Computed values

Crystal & Theory & Remark & Adsorption energy relative to the free atom (negative = bound) [eV] \\
\hline
isolated Ag adatom on Pt(111) under 1.5% biaxial compressive strain & PBEsol & the same calculation in r2SCAN+rVV10 missed its lab check on metal adatoms & -2.833 \\